Calculated properties

Calculations on the (1 0 0) facet of Al3N2As (Imm2, No. 44) (film 8.2 angstroms in thickness) with PBE+D3(BJ) yield an ionization energy of 5.13 eV.
With PBEsol, we obtain for ordered Al0.5In0.5N (R3m, No. 160) (remark: doubtful) a static permittivity of 11.1.
Calculations on the (001) surface of CuAuSn (I4/mmm) (6.5 Å film) with PBEsol yield a surface energy of 0.89 J/m2.
With r2SCAN, we obtain for substitutional Sn on the Ti site (Sn(Ti)) in delta-TiH2 (1-in-16 replacement) a density of states within about 0.4 eV of the Fermi level of 0.460 states/eV per atom.